DFT results

trigonal La6Mn2InGaS14 [P3], ferromagnetic (0001) sheets with alternating magnetization
functional: rMS-RPBEl
remark: doubtful: it includes the strain energy of another functional's geometry
E − E_FM (FM-initialized reference): -91.11 meV per Mn atom

hexagonal Hf6MnAsP [P-6], ferromagnetic (10-10) sheets with alternating magnetization
functional: r2SCAN
remark: doubtful: it includes the strain energy of another functional's geometry
E − E_FM (FM-initialized reference): -4.56 meV per Mn atom

tetragonal MnAuZn6 [P4/mmm], spin-restricted
functional: r2SCAN
remark: doubtful: it includes the strain energy of another functional's geometry
E − E_FM (FM-initialized reference): 1477 meV per Mn atom

ZnMn2SnO6 [R3], no spin
functional: RPA@r2SCAN
E − E_FM (FM-initialized reference): 1372 meV per Mn atom